First-principles data

* PbAu$_{3}$La$_{4}$ [Pmm2]: DFT-r2SCAN density of states within about 0.4 eV of the Fermi energy 0.919 states/eV per atom
* Au$_{5}$Ba$_{2}$As$_{3}$ [P$\bar{4}$m2], neutral Au$_\text{Ba}$ defect, periodic cell with 30 atoms: DFT-r2SCAN density of states within about 0.4 eV of the Fermi energy 0.257 states/eV per atom
* Zr$_{8}$N$_{3}$O$_{2}$ [C2/m], Hf$_\text{Zr}$ defect (next to 2 N and 2 O), substitution level 1/16: DFT-PBEsol density of states within about 0.4 eV of the Fermi energy 0.519 states/eV per atom
* SrIn6Ga2 [P4/mmm], neutral H interstitial, 36-atom cell: r²SCAN+D3(BJ) density of states within about 0.4 eV of the Fermi energy 0.397 states/eV per atom
* Sr2ScAu4Ga3 [P-4m2]: HISS density of states within about 0.4 eV of the Fermi energy 0.436 states/eV per atom
* InTi$_{4}$GeC$_{2}$ [P$\bar{6}$m2], neutral V$_\text{In}$ defect, periodic cell with 32 atoms: DFT-PBEsol density of states within about 0.4 eV of the Fermi energy 0.514 states/eV per atom
* AlZn$_{7}$Ca$_{2}$ [P$\bar{4}$m2], neutral V$_\text{Zn}$ defect (site 3 of 5), periodic cell with 30 atoms: DFT (LDA) density of states within about 0.4 eV of the Fermi energy 0.487 states/eV per atom
* Zn$_{5}$Ba [Cmcm], Au$_\text{Zn}$ defect (site 2 of 3), substitution level 1/20: DFT-HSE06 density of states within about 0.4 eV of the Fermi energy 0.362 states/eV per atom